At the rev-vdW-DF2 level, the elementary step CCCC_ad → 2 C2_ad on Si-terminated CoSi₂(111) (remark: this method missed its lab check; the surface itself rearranges) shows an activation barrier from the adsorbed reactant of 0.71 eV.